First-principles data

Compound, Symmetry, Case, Method, Remark, Result
a-InGaZnO4 (cooling rate 3 K/ps), -, "Ga atom (bonded to 4 O at 1.84 to 1.87 Å), pristine structure from quench run 1", LAK on r²SCAN geometries, such values missed their lab check; a learned potential made the glass, ⁷¹Ga quadrupole coupling C_Q (eQV_zz/h) 25.1 MHz
"substrate-free TiO2 film (tetragonal rutile, P42/mnm) with (001) orientation and 3 layers of cations", -, "adsorbates: none, symmetry: constrained", r²SCAN+rVV10, not checked against measurements; keeps its phase only while its symmetry is held; the k-mesh can miss a band edge, VBM depth below the mean vacuum level of the two faces 5.68 eV; mean electron affinity of the two faces 3.90 eV; computed energy gap (counting any surface states) 1.78 eV
amorphous Al2O3 with 7.2 OH per nm², -, "F atom (bonded to Mo; accepting an H bond from O; F-Mo 1.95 Å) of intact adsorbed MoF6, coverage 0.90 per nm²", r²SCAN on r²SCAN+rVV10 geometries, "one small patch, and a learned potential made the glass; the surface is metastable, as it has a lower form; includes a rearrangement of the slab; at best metastable, as a reacted form is lower; a bond of the surface opens", "ground-state q_Bader(F) -0.66 e; Bader charge on F in the core-hole state, including the charge of the hole 0.00 e; adsorbate Bader electron gain in the core-hole state (overstates charge transfer) 0.17"
4H-silicon carbide, No. 186, "(B_Si–F_C) defect complex, 4H polytype, charge +2, Cs symmetry, local vibrational mode: the highest of 2, mostly of atoms other than the defect's B and F, in a phonon gap", r2SCAN, "its lab check passed, but had no case like this", harmonic frequency ω 699 cm-1; harmonic vibrational frequency with the defect's ¹¹B replaced by ¹⁰B 700 cm-1
"Ru(0001), with a quarter layer of O in hcp hollows (2×2)", -, "adsorbed product of the step H2O → OH* + H* (H2O dissociates at a bond to H), coverage 0.99 per nm²", r²SCAN on r²SCAN+rVV10 geometries, the product may have lower forms, work function after adsorption 5.06 eV
tetragonal Nb5Ge3, No. 140, cell and coordinates from the r²SCAN meta-GGA, PBEsol + Boltzmann transport with a constant mean free path, the same calculation in r2SCAN missed its lab check, "ordinary Hall effect (OHE) coefficient in a weak a-axis magnetic field at 295 K (negative for electrons) -4.67 ×10⁻¹⁰ m³/C; ordinary Hall coefficient R_0 in the low-field limit (T = 295 K, H ∥ c, negative for electrons) -4.80 ×10⁻¹⁰ m³/C; directional mean of the ordinary Hall coefficient for ω_cτ ≪ 1 at 295 K (R_H < 0 for electrons) -4.71 ×10⁻¹⁰ m³/C"
amorphous In-Ga-Zn-O (In:Ga:Zn = 2:1:3), -, "Zn atom (bonded to 4 O; 3.91 Å from the defect) at an O vacancy (charge 0; the missing O was bonded to 1 In, 2 Ga and 1 Zn; nearest metals Ga at 1.5 Å, In at 1.9 Å, Zn at 2.0 Å, Ga at 2.4 Å and In at 3.2 Å)", HSE06 on r²SCAN geometries, such values missed their lab check; a learned potential made the glass, ⁶⁷Zn NQCC (C_Q) -31.1 MHz
diffusion of the interstitial N along the Σ5 (210)[001] symmetric tilt grain boundary in L12 Al3Sc, -, -, r2SCAN, not checked against measurements, "ΔE_seg (reference: same defect in bulk Al3Sc, negative = segregation favored) -0.75 eV"